With r2SCAN shifted to the HSE06 gap, we obtain for Sm3SbO3 [C2/m, monoclinic] a static refractive index n(0) of 2.85, an ε∞ of 8.14, an index of refraction at 589 nm of 3.12, a long-wavelength birefringence of 0.559, a double refraction for 589 nm light of 0.475 and an optical absorption edge at 1 μm⁻¹ (direct transitions only) of 1.58 eV.

With r2SCAN+U shifted to the HSE06 gap, we obtain for Tl2CrF6 [P-3m1] a static refractive index n(0) of 1.83, an ε∞ of 3.35, an index of refraction at 589 nm of 1.88, a long-wavelength birefringence of 0.026, a double refraction for 589 nm light of 0.032 and an optical absorption edge at 1 μm⁻¹ (direct transitions only) of 2.52 eV.

Calculations on KAgReCl6 [P-31c, trigonal] with r2SCAN+rVV10 shifted to the HSE06 gap yield a static refractive index n(0) of 1.86, an ε∞ of 3.46, an index of refraction at 589 nm of 1.93, a long-wavelength birefringence of 0.066, a double refraction for 589 nm light of 0.101 and an Abbe number Vd of 13.

With r2SCAN shifted to the HSE06 gap, we obtain for La2O2Se [P-3m1] a static refractive index n(0) of 2.23, an ε∞ of 4.95, an index of refraction at 589 nm of 2.30, a long-wavelength birefringence of 0.049, a double refraction for 589 nm light of 0.054 and an Abbe number Vd of 22.

With r2SCAN+rVV10 shifted to the HSE06 gap, we obtain for C8H10KNO6S [P-1, triclinic] a static refractive index n(0) of 1.69, an ε∞ of 2.84, an index of refraction at 589 nm of 1.72, a long-wavelength birefringence of 0.311, a double refraction for 589 nm light of 0.358 and an Abbe number Vd of 26.

Calculations on (C2H6OS)(CHBr3) [Cc, monoclinic] with r2SCAN+rVV10 shifted to the HSE06 gap yield a static refractive index n(0) of 1.74, an ε∞ of 3.03, an index of refraction at 589 nm of 1.77, a long-wavelength birefringence of 0.123, a double refraction for 589 nm light of 0.139 and an Abbe number Vd of 34.

With r2SCAN shifted to the HSE06 gap, we obtain for Sm3TbO6 [R-3, rhombohedral] a static refractive index n(0) of 1.92, an ε∞ of 3.70, an index of refraction at 589 nm of 1.96, a long-wavelength birefringence of 0.003, a double refraction for 589 nm light of 0.004 and an Abbe number Vd of 41.

Calculations on Sr3TaAs3O [Pnma, orthorhombic] with r2SCAN+rVV10 shifted to the HSE06 gap yield a static refractive index n(0) of 2.69, an ε∞ of 7.22, an index of refraction at 589 nm of 3.38, a long-wavelength birefringence of 0.383, a double refraction for 589 nm light of 0.897 and an optical absorption edge at 1 μm⁻¹ (direct transitions only) of 2.01 eV.

Calculations on Fe(SO4)2 [P1] with r2SCAN+U shifted to the HSE06 gap yield a static refractive index n(0) of 3.30, an ε∞ of 10.9, an index of refraction at 589 nm of 1.77, a long-wavelength birefringence of 0.637, a double refraction for 589 nm light of 0.356 and an optical absorption edge at 1 μm⁻¹ (direct transitions only) of 0.47 eV.

With r2SCAN shifted to the HSE06 gap, we obtain for K3Cd2OsO6 [C2/m, monoclinic] a static refractive index n(0) of 2.12, an ε∞ of 4.50, an index of refraction at 589 nm of 2.31, a long-wavelength birefringence of 0.314, a double refraction for 589 nm light of 0.553 and an optical absorption edge at 1 μm⁻¹ (direct transitions only) of 2.56 eV.

Calculations on Cs3Ag2O4 [Cmcm, orthorhombic] with r2SCAN shifted to the HSE06 gap yield a static refractive index n(0) of 2.08, an ε∞ of 4.31, an index of refraction at 589 nm of 2.77, a long-wavelength birefringence of 0.483, a double refraction for 589 nm light of 1.894 and an optical absorption edge at 1 μm⁻¹ (direct transitions only) of 2.09 eV.

Calculations on ZnZrCl6 [P-31c, trigonal] with r2SCAN+rVV10 shifted to the HSE06 gap yield a static refractive index n(0) of 1.91, an ε∞ of 3.64, an index of refraction at 589 nm of 1.96, a long-wavelength birefringence of 0.043, a double refraction for 589 nm light of 0.050 and an Abbe number Vd of 25.

With r2SCAN+rVV10 shifted to the HSE06 gap, we obtain for LaAmI4 [C2/c, monoclinic] a static refractive index n(0) of 3.23, an ε∞ of 10.4, an index of refraction at 589 nm of 2.24, a long-wavelength birefringence of 1.844, a double refraction for 589 nm light of 0.730 and an optical absorption edge at 1 μm⁻¹ (direct transitions only) of 0.58 eV.

Calculations on Rb2MgGeCl6 [Fm-3m, cubic] with r2SCAN+rVV10 shifted to the HSE06 gap yield a static refractive index n(0) of 1.84, an ε∞ of 3.39, an index of refraction at 589 nm of 1.89, an Abbe number Vd of 23, an optical absorption edge at 1 μm⁻¹ (direct transitions only) of 4.39 eV and a calculated E_onset − Eg of 0.38 eV.

With r2SCAN shifted to the HSE06 gap, we obtain for CoGeS [P21/c, monoclinic] a static refractive index n(0) of 4.86, an ε∞ of 23.6, an index of refraction at 589 nm of 4.91, a long-wavelength birefringence of 0.391, a double refraction for 589 nm light of 0.662 and an optical absorption edge at 1 μm⁻¹ (direct transitions only) of 0.86 eV.

Calculations on CuVF6 [P-1, triclinic] with r2SCAN shifted to the HSE06 gap yield a static refractive index n(0) of 1.75, an ε∞ of 3.05, an index of refraction at 589 nm of 1.81, a long-wavelength birefringence of 0.101, a double refraction for 589 nm light of 0.137 and an Abbe number Vd of 12.

With r2SCAN+rVV10 shifted to the HSE06 gap, we obtain for Ba4Tb2Cd3S10 [Cmc21] a static refractive index n(0) of 2.33, an ε∞ of 5.41, an index of refraction at 589 nm of 2.45, a long-wavelength birefringence of 0.031, a double refraction for 589 nm light of 0.041 and an Abbe number Vd of 14.

Calculations on Ba4Bi2O [I4mm, tetragonal] with r2SCAN shifted to the HSE06 gap+SOC yield a static refractive index n(0) of 3.12, an ε∞ of 9.71, an index of refraction at 589 nm of 3.51, a long-wavelength birefringence of 0.170, a double refraction for 589 nm light of 0.372 and an optical absorption edge at 1 μm⁻¹ (direct transitions only) of 0.70 eV.

Calculations on C28H28Cl2Sn2 [P-1, triclinic] with r2SCAN+rVV10 shifted to the HSE06 gap yield a static refractive index n(0) of 1.79, an ε∞ of 3.19, an index of refraction at 589 nm of 1.83, a long-wavelength birefringence of 0.142, a double refraction for 589 nm light of 0.156 and an Abbe number Vd of 25.

Calculations on copper(II) selenite [C2/m, monoclinic] with r2SCAN+rVV10 shifted to the HSE06 gap yield a static refractive index n(0) of 1.95, an ε∞ of 3.80, an index of refraction at 589 nm of 2.01, a long-wavelength birefringence of 0.174, a double refraction for 589 nm light of 0.195 and an Abbe number Vd of 18.

Calculations on KNa2NpI6 [R3, rhombohedral] with r2SCAN+rVV10 shifted to the HSE06 gap yield a static refractive index n(0) of 1.81, an ε∞ of 3.28, an index of refraction at 589 nm of 1.85, a long-wavelength birefringence of 0.019, a double refraction for 589 nm light of 0.024 and an Abbe number Vd of 28.

Calculations on CaSiP2 [I-42d, tetragonal] with r2SCAN shifted to the HSE06 gap yield a static refractive index n(0) of 2.91, an ε∞ of 8.47, an index of refraction at 589 nm of 3.22, a long-wavelength birefringence of 0.175, a double refraction for 589 nm light of 0.183 and an optical absorption edge at 1 μm⁻¹ (direct transitions only) of 2.81 eV.

Calculations on Lu4Zr3O12 [P-1, triclinic] with r2SCAN shifted to the HSE06 gap yield a static refractive index n(0) of 2.01, an ε∞ of 4.04, an index of refraction at 589 nm of 2.04, a long-wavelength birefringence of 0.037, a double refraction for 589 nm light of 0.040 and an Abbe number Vd of 46.

With r2SCAN shifted to the HSE06 gap, we obtain for LaAgPF [P4/nmm] a static refractive index n(0) of 3.51, an ε∞ of 12.3, an index of refraction at 589 nm of 3.96, a long-wavelength birefringence of 0.641, a double refraction for 589 nm light of 0.218 and an optical absorption edge at 1 μm⁻¹ (direct transitions only) of 0.48 eV.